DFT results

1. tetragonal tantalum tetratelluride (TaTe₄) in P4/ncc: r2SCAN+rVV10 N(EF) including spin-orbit coupling 0.15 per eV per atom
2. monoclinic YNMO (Y₂NiMnO₆) in P2₁/c, (1 1 1) surface plane, 3 O termination above O: r2SCAN+U site-projected magnetic moment of the outermost Mn atoms 2.56 μ_B, site-projected magnetic moment of the outermost Ni atoms 1.61 μ_B